| Compound | System | Theory | Remark | ΔE of the S interstitial or interstitialcy vs. the most stable S configuration there [eV] |
|---|---|---|---|---|
| S diffusion along the coincidence interface of Rh(111) with bcc Ta(110) | 6:5 coincidence cell, rotation angle 19.5°, Ta strained by -0.4% and -2.4% | RPBE | the same calculation in r2SCAN missed its lab check; an idealized interface; metastable, as the host can rebuild around the defect; the defect probably lies lower away from the interface | 0.87 |